Task: estimate the HSE06 result for magnesium dicarbide (MgC₂) (space group P4₂/mnm) (ε_biax = +0.5% in the (001) plane).
Answer: calculated lowest direct band-gap energy E_dir 4.042 eV

Q: What does DD-r²SCANH give for TlZnInCl₆ (space group P312)?
A: The calculated lowest direct band-gap energy E_dir is 6.242 eV.

Q: What does HISS give for ordered Mg₀.₂₅Cd₀.₂₅Zn₀.₅O (space group P-42m)?
A: The calculated lowest direct band-gap energy E_dir is 3.283 eV.

Q: What does TASK give for Sr2SSe (space group R-3m)?
A: The calculated lowest direct band-gap energy E_dir is 4.338 eV.

Task: estimate the HSE06 result for GaAlBP₃ (space group P3m1).
Answer: calculated lowest direct band-gap energy E_dir 1.962 eV

Task: estimate the Hartree-Fock result for CuInGa₄S₈ (space group P-42m).
Answer: calculated lowest direct band-gap energy E_dir 8.912 eV

Task: estimate the GLLB-SC result for Sr₂PCl (space group R-3m).
Answer: calculated lowest direct band-gap energy E_dir 3.364 eV

Q: What does HSE06 give for Cs₂AlCl₅ (space group P4/mmm)?
A: The calculated lowest direct band-gap energy E_dir is 5.322 eV.

In the lab, unstrained BaF2 (fluorite, Fm-3m) shows a smallest direct gap of 11.0 eV (single crystal, Γ15-Γ1 interband transition, above exciton peak, reflection spectra).
Task: estimate the HSE06 result for cubic barium difluoride (space group Fm-3m) (ε_biax = -1.6% in the (110) plane).
Answer: calculated lowest direct band-gap energy E_dir 8.944 eV

Q: What does HSE06 give for RbCdBiI6 (space group P312)?
A: The calculated lowest direct band-gap energy E_dir is 3.606 eV.

Task: estimate the HSE06 result for BAl₂N₃ (space group Cmc2₁).
Answer: calculated lowest direct band-gap energy E_dir 6.205 eV

Q: What does GW (G₀W₀@HSE06) give for ordered Ga₀.₆Al₀.₄As₀.₂Sb₀.₈ (space group Imm2) (-0.75% axial strain in the [010] direction)?
A: The calculated lowest direct band-gap energy E_dir is 1.290 eV.

Q: What does PBEsol give for Pb₃In₂O₅Se (space group P4/mmm) (remark: doubtful: the gap is so narrow that the bands may be crossed or inverted)?
A: The calculated lowest direct band-gap energy E_dir is 0.806 eV.

As measured, unstrained SrO (NaCl type, Fm-3m) has a smallest direct gap of 5.79 eV (single crystal, 2 K, direct gap at X point).
Q: What does HSE06 give for rock-salt SrO (space group Fm-3m) (-0.8% biaxial strain in the (001) plane)?
A: The calculated lowest direct band-gap energy E_dir is 4.838 eV.

Task: estimate the HSE06 result for Ba₃OS₂ (space group P-3m1) (+0.8% axial strain in the [1-100] direction).
Answer: calculated lowest direct band-gap energy E_dir 3.205 eV, strain-induced change in total energy 0.222 meV atom⁻¹ and uniaxial tensile stress (negative in compression) 0.312 GPa

Q: What does WC give for Sr4PbSe5 (space group I4/m) (on the lattice of Sr4PbS5)?
A: The calculated lowest direct band-gap energy E_dir is 2.137 eV.

Task: estimate the HSE06 result for ordered Si₀.₅Ge₀.₁₂₅Sn₀.₃₇₅ (space group Pmm2) (at a pressure of 0.5 GPa).
Answer: calculated lowest direct band-gap energy E_dir 0.505 eV

Q: What does HSE06 give for ordered CdGe₀.₅Si₀.₅As₂ (space group I-4) (at a pressure of 6 GPa)?
A: The calculated lowest direct band-gap energy E_dir is 1.455 eV.

In experiments on unstrained AlN (2H, P63mc), the band gap is 6.2 eV (direct).
Task: estimate the HSE06 result for aluminium nitride (AlN) (+0.5% axial strain in the [0001] direction).
Answer: calculated lowest direct band-gap energy E_dir 5.629 eV

Q: What does PBE0 give for Cs2KSbF6 (space group Fm-3m)?
A: The calculated lowest direct band-gap energy E_dir is 6.210 eV.

Q: What does r²SCAN0 give for aluminium monosulfide (AlS) (space group Pnnm)?
A: The calculated lowest direct band-gap energy E_dir is 3.484 eV.

Q: What does HISS give for LiLa₂NbO₆ (space group P2₁/c) (ε_biax = +1% in the (001) plane)?
A: The calculated lowest direct band-gap energy E_dir is 5.907 eV.

Task: estimate the B3LYP result for Rb2PtSe2 (space group Immm) (+3.6% biaxial strain in the (100) plane, other dimensions held).
Answer: calculated lowest direct band-gap energy E_dir 2.825 eV, strain-induced change in total energy 12.68 meV atom⁻¹ and mean in-plane stress σ∥ (positive = tensile) 1.647 GPa

Q: What does HSE06 give for Li₂CaSiSe₄ (space group I-4)?
A: The calculated lowest direct band-gap energy E_dir is 3.674 eV.